Simulation summary

formula & functional & remark & dissociation energy at 0 K [eV] \\
\hline
gas-phase dissociation GeMeF2⁺ → GeF2 + CH3⁺ & ωB97M-V//ωB97X-D3(BJ) & not checked against measurements & 2.43 \\
unimolecular decomposition of the free ICl cation to Cl + I⁺ & ωB97M-V//ωB97X-D3(BJ) & not checked against measurements & 2.41 \\
gas-phase dissociation CoCp(PH3)⁻ → Co(PH3) + Cp⁻ & ωB97M-V//ωB97X-D3(BJ) & not checked against measurements; a ground state's spin is unsure & 2.18 \\
the gas-phase dissociation TeMeBr⁻ → TeMe + Br⁻ & ωB97M-V//ωB97X-D3(BJ) & not checked against measurements & 0.45 \\
gas-phase dissociation ZrCl3(StBu)⁺ → ZrCl3 + StBu⁺ (rearranged) & ωB97M-V//ωB97X-D3(BJ) & not checked against measurements & 0.99 \\
the gas-phase dissociation ZrCl(OH)⁻ → ZrCl + OH⁻ & ωB97M-V//ωB97X-D3(BJ) & not checked against measurements; a ground state's spin is unsure & 5.05 \\
dissociation of gaseous GeF(OH)2⁻ into GeF(OH) and OH⁻ & ωB97M-V//ωB97X-D3(BJ) & not checked against measurements & 3.11 \\
the gas-phase dissociation CoCl2(C2H4)⁺ → CoCl2 + C2H4⁺ & ωB97M-V//ωB97X-D3(BJ) & not checked against measurements; a ground state's spin is unsure & 1.20 \\